DFT results

Compound & System & Method & Remark & d$_{min}$(Ge–H) [Å] & Largest bond length d(Ge–H) [Å] & Germanium–oxygen bond distance to the surface [Å] & Δz above the uppermost heavy atom of the adsorbate-free surface [Å] \\
\hline
bare wurtzite ZnO(10-10) & Ge atom (in GeH3; bonded to 3 H, and to O of the surface) of reacted GeH4 (split into GeH3 (on O) and H (on Zn)), coverage 0.75 per nm² & r²SCAN+rVV10 & other products may be lower & 1.51 & 1.59 & 1.80 & 1.7 \\